Simulation summary

r²SCAN, from the Fermi surface predicts that Sc2Zr5Cd9 [P4/mmm, #123] has an average Drude plasma frequency of 2.24 eV.